Calculated properties

hybrid DFT (HSE06) gives Mg2Cd2STe3 (P1) a calculated widest gap near the Fermi level of 2.048 eV and a calculated gap between filled and empty levels of 2.048 eV.

hybrid DFT (HSE06) gives a neutral missing lead atom (V_Pb) in MgPbSnS3 (P3m1) (24-atom simulation cell) a calculated widest gap near the Fermi level of 0.909 eV and a calculated gap between filled and empty levels of 0.909 eV.

hybrid DFT (HSE06) gives Y substituting for Sb in SnSb2Te4 (R-3m) (25% Y) a calculated widest gap near the Fermi level of 0.566 eV and a calculated gap between filled and empty levels of 0.566 eV.

hybrid DFT (HSE06) gives a cadmium-on-zinc substitution (Cd_Zn) (next to 4 S) in Mg2Zn2S3Se (R3m) (1 of 8 replaced) a calculated widest gap near the Fermi level of 3.040 eV and a calculated gap between filled and empty levels of 3.040 eV.